{"compound": "YMn₂SnSi", "space_group": "#107", "method": "PBEsol+DMFT", "remark": "not the ground state", "largest lasting moment of a d shell in the paramagnet [μB]": 2.324, "largest instantaneous moment of a d shell [μB]": 2.844}
{"compound": "ZrRuCoGe", "space_group": "P-43m", "method": "r2SCAN", "net moment [μB/atom]": 0.25}
{"compound": "hafnium germanate", "space_group": "#8", "method": "optPBE-vdW", "energy of formation [eV/atom]": -2.65}
{"compound": "Hf₄Mo₃", "space_group": "#166", "method": "PBEsol", "density of states within about 0.2 eV of the Fermi level [states/eV per atom]": 1.317, "shear modulus (Hill average) [GPa]": 32.82, "Young's modulus (Hill average) [GPa]": 91.82, "elastic constant C11 [GPa]": 210.2, "elastic constant C12 [GPa]": 165.9, "elastic constant C13 [GPa]": 121.4}
{"compound": "Co2Cu2Al3", "space_group": "I4mm", "method": "r2SCAN", "lattice constant a [Å]": 2.913, "lattice constant c [Å]": 19.74, "density [g/cm³]": 6.463, "mean distance to the nearest neighbour [Å]": 2.462}
{"compound": "Zr₂VN₃", "space_group": "#71", "system": "under uniaxial strain of +1% in the [100] direction, other dimensions fixed", "method": "PBEsol", "computed band gap [eV]": 0.00}
{"compound": "Hf₃Zr₃Ta₂N₂", "space_group": "#69", "method": "vdW-DF3-opt2", "computed band gap [eV]": 0.00}
{"compound": "Pt3Se4", "space_group": "C2/m", "method": "HSE06", "computed band gap [eV]": 0.00}